{"compound": "amorphous indium zinc oxide with an atomic In:Zn ratio of 2:1", "system": "O atom (bonded to 4 In; 3.49 Å from the defect) at an O vacancy (charge 0; the missing O was bonded to 3 In and 1 Zn; nearest metals In at 1.6 Å, Zn at 1.8 Å, In at 2.0 Å, In at 2.9 Å and In at 3.7 Å)", "method": "r2SCAN", "remark": "such values missed their lab check; a learned potential made the glass; includes a lasting rearrangement of the glass", "electric quadrupole coupling constant C_Q of the O-17 nucleus [MHz]": -3.65, "quadrupolar asymmetry parameter ηQ": 0.74}
{"compound": "amorphous InGaZnO_x (In/Ga/Zn molar ratio 3/2/1)", "system": "O atom (bonded to 2 In and 1 Ga; 2.99 Å from the defect) at interstitial H (charge -1; as a hydroxyl; nearest metals Ga at 2.3 Å, In at 2.5 Å, Ga at 2.5 Å, In at 2.6 Å and In at 2.9 Å)", "method": "HSE06 on r2SCAN geometries", "remark": "such values missed their lab check; a learned potential made the glass; metals trap two of the electrons, and in HSE06 such forms are almost never as stable as charge +1; includes a lasting rearrangement of the glass", "electric quadrupole coupling constant C_Q of the O-17 nucleus [MHz]": 2.77}
{"compound": "amorphous Ga-Zn oxide (Ga:Zn = 1:5)", "system": "O atom (bonded to 1 Ga and 3 Zn at 1.88 to 2.02 Å), defect-free, quenched sample 7", "method": "r2SCAN with semicore states", "remark": "such values missed their lab check; a learned potential made the glass", "electric quadrupole coupling constant C_Q of the O-17 nucleus [MHz]": -3.34}
{"compound": "amorphous indium gallium oxide with an atomic In:Ga ratio of 1:5", "system": "O atom (bonded to 2 In and 1 Ga at 1.79 to 2.17 Å), quenched sample no. 8, free of defects", "method": "r2SCAN with semicore states", "remark": "such values missed their lab check; a learned potential made the glass", "electric quadrupole coupling constant C_Q of the O-17 nucleus [MHz]": 5.45}
{"compound": "amorphous indium gallium oxide with an atomic In:Ga ratio of 1:2", "system": "O atom (bonded to 2 In and 1 Ga; 2.96 Å from the defect) at an O vacancy (charge +2; the missing O was bonded to 1 In and 2 Ga; nearest metals In at 2.4 Å, Ga at 2.5 Å, Ga at 2.6 Å, Ga at 2.8 Å and Ga at 3.2 Å)", "method": "HSE06 on r2SCAN geometries", "remark": "such values missed their lab check; a learned potential made the glass; includes a lasting rearrangement of the glass", "electric quadrupole coupling constant C_Q of the O-17 nucleus [MHz]": 6.24}
{"compound": "amorphous InGaZnO_x (In/Ga/Zn molar ratio 3/1/1)", "system": "O atom (bonded to 3 In and 1 Zn; 3.09 Å from the defect) at an O vacancy holding one H (charge +1; as H on metal; the missing O was bonded to 3 In and 1 Zn; nearest metals In at 2.1 Å, In at 2.2 Å, Zn at 2.6 Å, In at 2.7 Å and Zn at 2.9 Å)", "method": "HSE06 on r2SCAN geometries", "remark": "such values missed their lab check; a learned potential made the glass", "electric quadrupole coupling constant C_Q of the O-17 nucleus [MHz]": 1.46}
{"compound": "amorphous In2O3", "system": "O atom (bonded to 4 In at 2.13 to 2.37 Å), quenched sample no. 6, free of defects", "method": "r2SCAN with semicore states", "remark": "such values missed their lab check; a learned potential made the glass", "electric quadrupole coupling constant C_Q of the O-17 nucleus [MHz]": -2.30}
{"compound": "amorphous InGaZnO_x (In/Ga/Zn molar ratio 1/3/6)", "system": "O atom (bonded to 1 Ga and 2 Zn at 1.81 to 1.94 Å), quenched sample no. 5, free of defects", "method": "LAK on r2SCAN geometries", "remark": "such values missed their lab check; a learned potential made the glass", "electric quadrupole coupling constant C_Q of the O-17 nucleus [MHz]": 5.10}